Computed values

We ran r²SCAN on ordered Hf0.5Zr0.5RuSb (space group P-4m2, #115) and found that its formation energy per atom is -0.64 eV atom⁻¹.
We ran LDA on Mo3S5Se (space group Cm, #8) (remark: doubtful: it includes the strain energy of another functional's geometry) and found that its formation energy per atom is -0.80 eV atom⁻¹.
We ran vdW-DF3-opt1 on CaPtAl3 (space group I4mm, #107) and found that its formation energy per atom is -0.72 eV atom⁻¹.
When Sc2Si4O11 (space group P-1, #2) is calculated with r2SCAN+rVV10, the formation energy per atom is -3.17 eV atom⁻¹.
We ran WC on Y2InSe (space group R-3m) (remark: doubtful: it includes the strain energy of another functional's geometry) and found that its formation energy per atom is -1.17 eV atom⁻¹.
We ran PET-OMat-S (machine-learned potential) on Na2LaBiTe2S2 (space group P2/m) and found that its formation energy per atom is -1.11 eV atom⁻¹.
When Ti3GaB (space group Pm-3m) is calculated with RPA@r2SCAN, the formation energy per atom is -0.42 eV atom⁻¹.
We ran r2SCAN+rVV10 on Ta6CSb (space group R-3, #148) and found that its formation energy per atom is -0.12 eV atom⁻¹.
We ran HSE06 on TiV3C2N2 (space group I4/mmm, #139) (remark: doubtful: it includes the strain energy of another functional's geometry) and found that its formation energy per atom is -0.96 eV atom⁻¹.
When Ta2WSi6 (space group C222, #21) is calculated with rVV10 (remark: doubtful: it includes the strain energy of another functional's geometry), the formation energy per atom is -0.25 eV atom⁻¹.
We ran HSE06 on SnNb2O6 (space group C2/c, #15) and found that its formation energy per atom is -2.43 eV atom⁻¹.
When CaLa2Hg3 (space group P4/mmm, #123) is calculated with BEEF-vdW, the formation energy per atom is -0.42 eV atom⁻¹.
When Cu2CdSnS2Se2 (space group C2, #5) is calculated with HSE06, the formation energy per atom is -0.51 eV atom⁻¹.
We ran r2SCAN+SOC on Mo3N (space group P-6m2, #187) and found that its formation energy per atom is -0.09 eV atom⁻¹.
When Ga3AlNAs3 (space group Cm, #8) is calculated with r²SCAN, the formation energy per atom is -0.40 eV atom⁻¹.
When ScSnN (space group P-6m2, #187) is calculated with HSE06, the formation energy per atom is -0.76 eV atom⁻¹.
When Ti2WNbRu4 (space group P4/mmm, #123) is calculated with rev-vdW-DF2, the formation energy per atom is -0.32 eV atom⁻¹.
We ran vdW-DF3-opt2 on NaCa2AlS4 (space group I-42m, #121) and found that its formation energy per atom is -1.69 eV atom⁻¹.
We ran r2SCAN+rVV10 on α-GeSe (space group Pnma) and found that its formation energy per atom is -0.21 eV atom⁻¹. When it is measured, the formation enthalpy is -50.3 kJ/mol (298.15 K).
When ordered Sr0.5Ca0.5AuP (space group P-3m1, #164) is calculated with PET-MAD-S 1.6 (machine-learned potential), the formation energy per atom is -1.03 eV atom⁻¹.
We ran r²SCAN on Ba2SrSb2 (space group P-3m1, #164) and found that its formation energy per atom is -1.23 eV atom⁻¹.
When Y3PdLiAg (space group I4/mmm, #139) is calculated with HSE06, the formation energy per atom is -0.44 eV atom⁻¹.
We ran r²SCAN on HgBe2S2Se (space group R3m, #160) and found that its formation energy per atom is -0.68 eV atom⁻¹.
We ran PET-OMat-S (machine-learned potential) on AuZn2Al (space group I-4m2) and found that its formation energy per atom is -0.13 eV atom⁻¹.
When ordered Al0.2Ga0.8Sb0.4As0.6 (space group Cm, #8) is calculated with r²SCAN, the formation energy per atom is -0.37 eV atom⁻¹.
We ran HSE06+D3(BJ) on In2Si4O11 (space group P-1, #2) and found that its formation energy per atom is -2.36 eV atom⁻¹.
When Zn2BiS (space group R-3m) is calculated with SevenNet-l3i5 (machine-learned potential), the formation energy per atom is -0.12 eV atom⁻¹.
When FrLiHgTeSe (space group C2221) is calculated with PET-MAD-S 1.6+D3(BJ) (machine-learned potential), the formation energy per atom is -0.95 eV atom⁻¹.
When Pd5ZnAs (space group P4/mmm, #123) is calculated with PBEsol, the formation energy per atom is -0.41 eV atom⁻¹.
We ran LDA on Pt5Cu (space group P-62m, #189) (remark: doubtful: it includes the strain energy of another functional's geometry) and found that its formation energy per atom is 0.03 eV atom⁻¹.
We ran r2SCAN+SOC on YPtP (space group P-6m2, #187) and found that its formation energy per atom is -1.52 eV atom⁻¹.
When Y3TiN4 (space group Cmmm, #65) is calculated with r2SCAN+rVV10 (remark: doubtful: it includes the strain energy of another functional's geometry), the formation energy per atom is -1.96 eV atom⁻¹.